Calculations on a neutral V_Zr center (14-fold site) in hexagonal Sn3AgZr5 (P63/mcm, no. 193) (simulation box of 36 atoms) with r²SCAN yield a mean outward displacement of first-shell atoms from the defect site of -0.012 Å and a maximum host-atom displacement of 0.093 Å.

With r²SCAN, we obtain for a neutral V_Mg center (site 2 of 2) in monoclinic Cd2MgS3 (Cm, no. 8) (simulation box of 36 atoms) a mean outward displacement of first-shell atoms from the defect site of 0.049 Å and a maximum host-atom displacement of 0.143 Å.